DFT-r2SCAN predicts that Pd5Cu2Bi (I4/mmm) has a mean imaginary dielectric constant ε₂ due to interband transitions at wavelengths of 800 to 2500 nm of 45.

DFT-r2SCAN gives Pa₂PuS₃ (C2/m) a N(EF) with SOC of 1.31 per eV per atom.